Task: estimate the r²SCAN result for K2NiF4-type Rb2MgF4 (I4/mmm).
Answer: volume 16.2 Å³ per atom

Task: estimate the GGA-PBEsol result for SnSi3 (Cm).
Answer: volume 23.2 Å³ per atom